First-principles data

Calculations on the (110) facet of Nb$_{5}$WMn$_{4}$ (P4/mmm) (8.7 Å film) with HSE (remark: doubtful: it includes the strain energy of another functional's geometry) yield a surface energy γ of 1.22 J m⁻².
With GGA-PBEsol, we obtain for Sr$_\text{La}$ (14-fold site) in La$_{5}$AgPb$_{3}$ (P6$_{3}$/mcm) (1 in 20) a substitution energy of 0.13 eV.